DFT results

ordered Sc₀.₆Al₀.₄N [C2/m]
functional: PBEsol
ρ_calc: 4.253 g cm⁻³
nearest-neighbor distance averaged over all atoms: 2.114 Å
a: 10.09 Å
lattice parameter b: 3.048 Å
cell length c: 7.494 Å
cell angle beta (conventional cell): 118.7 deg